First-principles data

When a divacancy (V2) (V_Ge–V_Ge) in diamond-cubic germanium (No. 227) (at the measured lattice, charge -3, spin 1/2, about C1 symmetry, nucleus: Ge with 3 Ge at 2.50 to 2.52 Å, 5.36 Å from the atom with the most spin) is calculated with r2SCAN on HSE06 geometries (remark: probably depends on the cell's size; sensitive to the k-mesh; the isotropic part lacks core polarization), the isotropic ⁷³Ge hyperfine constant is -61.7 MHz and the b(⁷³Ge) (hyperfine tensor with A∥ = a + 2b) is -1.35 MHz. We ran HSE06 on the germanium-boron pair (Ge_Si–B_Si) in low quartz (silica) (charge 0, spin 1/2, about C1 symmetry, nucleus: Ge with 4 O at 1.72 to 1.77 Å, part of the defect, 1.77 Å from the atom with the most spin) (remark: the isotropic part lacks core polarization) and found that its isotropic ⁷³Ge hyperfine constant is 24.1 MHz and its b(⁷³Ge) (hyperfine tensor with A∥ = a + 2b) is 0.46 MHz. We ran r2SCAN on HSE06 geometries on the vacancy-phosphorus pair (V_Si–P_Ge) in zinc blende SiGe (an ordered alloy, charge 0, spin 1/2, about Cs symmetry, nucleus: Ge with 4 Si at 2.40 to 2.41 Å, 3.99 Å from the atom with the most spin, mean of 2 alike) (remark: the isotropic part lacks core polarization) and found that its isotropic ⁷³Ge hyperfine constant is -11.5 MHz and its b(⁷³Ge) (hyperfine tensor with A∥ = a + 2b) is -2.29 MHz. We ran HSE06 on Ge on Si's site next to interstitial Cr in diamond cubic Si (Fd-3m) (charge +1, spin 5/2, about C2v symmetry, nucleus: Ge with 4 Si at 2.39 to 2.47 Å and 1 Cr at 2.78 Å, part of the defect, 2.78 Å from the atom with the most spin) (remark: the isotropic part lacks core polarization) and found that its isotropic ⁷³Ge hyperfine constant is 0.02 MHz and its b(⁷³Ge) (hyperfine tensor with A∥ = a + 2b) is -0.70 MHz. When germanium replacing nitrogen (Ge_N) in β-silicon nitride (charge -2, spin 1/2, on the N site with 3 Si at a mean 1.74 Å, about Cs symmetry, nucleus: Ge with 3 Si at 2.19 to 2.22 Å, part of the defect, 2.19 Å from the atom with the most spin) is calculated with r2SCAN on HSE06 geometries (remark: this charge is never the stable one; the isotropic part lacks core polarization), the isotropic ⁷³Ge hyperfine constant is 2.50 MHz and the b(⁷³Ge) (hyperfine tensor with A∥ = a + 2b) is 0.28 MHz. We ran r2SCAN on HSE06 geometries on nitrogen replacing oxygen (N_O) in rutile germanium dioxide (No. 136) (charge 0, spin 1/2, about C2v symmetry, nucleus: Ge with 5 O at 1.88 to 1.89 Å and 1 N at 1.93 Å, 1.93 Å from the atom with the most spin) (remark: the isotropic part lacks core polarization) and found that its isotropic ⁷³Ge hyperfine constant is 14.5 MHz and its b(⁷³Ge) (hyperfine tensor with A∥ = a + 2b) is 0.51 MHz. We ran HSE06 on germanium replacing zirconium (Ge_Zr) in m-zirconia (charge +1, spin 1/2, about C1 symmetry, nucleus: Ge with 6 O at 1.85 to 2.18 Å, part of the defect, 2.88 Å from the atom with the most spin) (remark: the isotropic part lacks core polarization) and found that its isotropic ⁷³Ge hyperfine constant is -0.44 MHz and its b(⁷³Ge) (hyperfine tensor with A∥ = a + 2b) is -0.09 MHz. We ran r2SCAN on HSE06 geometries on germanium replacing nitrogen (Ge_N) in wurtzite aluminum nitride (charge 0, spin 1/2, about C1 symmetry, nucleus: Ge with 4 Al at 2.24 to 2.28 Å, part of the defect and with the most spin) (remark: the isotropic part lacks core polarization) and found that its isotropic ⁷³Ge hyperfine constant is 16.4 MHz and its b(⁷³Ge) (hyperfine tensor with A∥ = a + 2b) is -32.2 MHz. We ran DD-PBE0 on HSE06 geometries on germanium replacing nitrogen (Ge_N) in wurtzite gallium nitride (No. 186) (charge +1, spin 1, about C3v symmetry, nucleus: Ge with 4 Ga at 2.26 to 2.35 Å, part of the defect and with the most spin) (remark: the isotropic part lacks core polarization) and found that its isotropic ⁷³Ge hyperfine constant is 15.6 MHz and its b(⁷³Ge) (hyperfine tensor with A∥ = a + 2b) is 13.9 MHz. We ran HSE06 on germanium replacing hafnium (Ge_Hf) in HfZrO4 (HZO) (No. 7) (polar orthorhombic phase, Hf and Zr in alternate (001) planes, charge -1, spin 1/2, about C1 symmetry, nucleus: Ge with 3 O at 1.85 to 1.93 Å, part of the defect and with the most spin) (remark: this charge is never the stable one; the isotropic part lacks core polarization) and found that its isotropic ⁷³Ge hyperfine constant is -1127 MHz and its b(⁷³Ge) (hyperfine tensor with A∥ = a + 2b) is -13.4 MHz. When germanium replacing silicon (Ge_Si) in sinoite (disilicon dinitride oxide) (charge -1, spin 1/2, about C1 symmetry, nucleus: Ge with 1 O at 1.89 Å and 3 N at 1.89 to 1.95 Å, part of the defect and with the most spin) is calculated with HSE06 (remark: this charge is never the stable one; the isotropic part lacks core polarization), the isotropic ⁷³Ge hyperfine constant is -769 MHz and the b(⁷³Ge) (hyperfine tensor with A∥ = a + 2b) is -11.1 MHz.